cubic ordered Hf₀.₅Zr₀.₅Tc(111) surface [Fm3̄m] by r²SCAN+rVV10 → E_surf 2.96 J m-2
trigonal AcMgAgP₂ [P3m1] by r2SCAN → shear modulus μ 42 GPa, elastic modulus 106 GPa
orthorhombic Sc₃SbSe₂ [Immm] by r2SCAN → computed energy band gap 0.00 eV
RbTlS4 [P4/nbm] by r²SCAN+rVV10 → E_f -0.50 eV atom⁻¹
CsGaS2-mC16 [C2/c], (130) surface by r²SCAN+rVV10 → E_surf 0.27 J m-2
tetragonal Pr₄Cu₃Bi₈ [P4̄m2] by r2SCAN → average volume per atom 27.7 Å³/atom
AgMgGaSe3 [P21], (101) surface by r2SCAN → E_vac − E_VBM 5.77 eV
trigonal BaZrTeO₆(101̄2) surface [P3̄1c] by r2SCAN → E_surf 0.81 J m-2
La2Co3 [Cmce] by r2SCAN → shear modulus μ 15 GPa, elastic modulus 41 GPa
Gd(SH)S [P21/m] by r²SCAN+rVV10 → net magnetization 0.00 μB/atom
trigonal SrCaBe₄N₄ [P3̄m1] by HSE06 → computed energy band gap 2.10 eV
ScRuGe [P-62m] by r²SCAN+rVV10 → average volume per atom 16.0 Å³/atom
orthorhombic scandium sesquisulfide(010) surface [Fddd] by r2SCAN → E_vac − E_VBM 5.83 eV
rhombohedral Sm₆NpO₁₂ [R3̄], ion: Cu, by: interstitial, directions: 1 by r²SCAN (on a learned potential's structures, which DFT didn't relax again where its forces were small, with any size correction from that potential's own relaxations) → Em (Cu_i, lowest-barrier path) 1.397 eV
Hf7ZrO16 [P-1] by r2SCAN → self-trapped hole (STH) level above Ev 1.36 eV, EST (hole) 0.40 eV
orthorhombic TiTaSi [Fddd] by revTPSS → average volume per atom 15.6 Å³/atom
SrSiN2 [Cmce] by r2SCAN → density 4.35 g/cm³, cohesive energy Ec 5.40 eV atom⁻¹
monoclinic InGaBr₃ [P2₁/c] by r²SCAN+rVV10 → net magnetization 0.00 μB/atom
B2 nickel monosilicide by r2SCAN (remark: +3.26 eV on another face) → energy of carbon adsorption with the regularized-restored SCAN (r²SCAN) functional 3.55 eV
orthorhombic Ba₃Ge₅ [Cmcm] by r2SCAN → bulk modulus B 39 GPa
trigonal barium zincate [P3₁21], V(O)[0] center by r²SCAN with the RPA's correction → RPA-corrected vacancy formation energy of the most electronegative element 4.80 eV
monoclinic Fe₃CrV₄O₁₆ [C2] by r²SCAN+U → density 3.90 g/cm³, decomposition energy (negative if stable) 13 meV atom⁻¹
triclinic Y₃₆Mo₅TeO₇₂ [P1̄] by r2SCAN → density 5.36 g/cm³, decomposition energy (negative if stable) 0 meV atom⁻¹, cohesive energy Ec 6.90 eV atom⁻¹
cubic ordered AlSb₀.₁₂₅As₀.₈₇₅ [F4̄3m] by HSE06 → hole Fermi surface complexity factor (HSE06) 2.0, smallest principal hole effective mass (HSE06) 0.50 m_e, maximum effective mass of holes over all directions with the HSE06 hybrid functional 0.50 m_e, smallest HSE06-calculated vertical energy distance from the hole band to the next band near the VB edge 0.00 eV, assured p-type complexity factor at the HSE06 level 2.0, assured m*_DOS,h (HSE06) 0.79 m_e